## Ni<sub>3</sub>In<sub>2</sub>Sb<sub>2</sub> (space group #12)
DFT-PBE results
density of states within about 0.2 eV of the Fermi level: 0.493 states/eV per atom